Calculated properties

| crystal | case | method | E(cation//cation) − E(cation//neutral) [eV] |
|---|---|---|---|
| gaseous Ge(CH2SiMe3)Cl3 | name: trichloro(trimethylsilylmethyl)germane | ωB97M-V//ωB97X-D3(BJ) | -0.90 |